* Mg6SO3Se2 (No. 1): GW (G0W0 from HSE06) calculated bandgap energy 3.79 eV
* Ba2AlNi3Ge4 (No. 21): PBEsol calculated bandgap energy 0.00 eV
* Ti3Te (No. 221): HISS calculated bandgap energy 0.00 eV
* LiY2AuO2Te2 (P-4m2), +0.8% uniaxial strain along [100]: evGW0@r²SCAN calculated bandgap energy 1.55 eV
* In2SbSe (No. 123): PBEsol calculated bandgap energy 0.00 eV
* LaMn2Sb2 (No. 164): AM05+U calculated bandgap energy 0.00 eV
* In2Al2NP3 (Amm2), -4.5% biaxial strain in the (001) plane, other dimensions held: mBJ calculated bandgap energy 0.00 eV
* ScAgSe2 (No. 156), keeping the ScAgS2 lattice: TPSSh calculated bandgap energy 1.47 eV
* YAlSi (No. 187): HISS calculated bandgap energy 0.00 eV
* SrMgAlNbO6 (F-43m): DD-RSH-CAM calculated bandgap energy 4.42 eV
* ordered Si0.5Sn0.5 (No. 186), -1.5% biaxial strain parallel to (0001): HSE06 calculated bandgap energy 0.94 eV
* CsRb5Au2Br4 (C2/m), -1% biaxial strain in the (001) plane: PBEsol calculated bandgap energy 3.21 eV
* Y2RuNi3 (No. 166): HISS+SOC calculated bandgap energy 0.00 eV
* TaNb2MoP4 (No. 156): LDA (VWN) calculated bandgap energy 0.00 eV
* ordered Rb0.75K0.25I (No. 65), -2% biaxial strain parallel to (001): HSE06 calculated bandgap energy 4.86 eV
* K2GeBr4 (No. 12), -0.5% biaxial strain parallel to (001): B3PW91 calculated bandgap energy 3.58 eV